HSE12 gives Ag4Co in Ibam a calculated band gap of 0.0 eV.
evGW@r²SCAN predicts that Mg2AgGaSeS3 in Cm has a calculated band gap of 3.8 eV.
DFT-PBEsol gives NaCu4S4 in P-3m1 an energy of formation of -0.4 eV per atom.
HSE06+D3 gives Ga2TeSe in P-6m2 (P-6m2 order with 0% unlike pairs) an energy relative to the P-6m2 order with 33% unlike pairs of 0.402 meV/atom.